With HSE06, we obtain for ordered Zr₂FePtSb₀.₅As₁.₅ (#5) a mean distance from Sb to its 10 nearest neighbours of 2.875 Å and a mean distance from As to its 10 nearest neighbours of 2.847 Å.